Simulation summary

crystal & symmetry & theory & result \\
\hline
SnWTi2 & #123 & r2SCAN & titanium 3d density of states at the Fermi energy per eV per titanium atom 0.87; tungsten 5d density of states at the Fermi energy per eV per tungsten atom 0.34; tin 5s density of states at the Fermi energy per eV per tin atom 0.009; tin 5p density of states at the Fermi energy per eV per tin atom 0.12 \\
Sn2Ni21B6 & #225 & r2SCAN & V/N 9.9 A^3/atom \\
Pt2AgS3 & #164 & r2SCAN & in-plane (ab) electron effective mass 0.21 m₀; effective electron mass in the c direction 0.81 m₀ \\
C16H13BrN2O2 & #2 & r²SCAN+rVV10 & carbon 2p occupation number per atom 2.7; centre of gravity of the occupied C 2p states with respect to the top of the valence band -4.61 eV; hydrogen 1s occupation number per atom 0.7; centre of gravity of the occupied H 1s states with respect to the top of the valence band -5.08 eV; oxygen 2p occupation number per atom 4.6; centre of gravity of the occupied O 2p states with respect to the top of the valence band -3.31 eV \\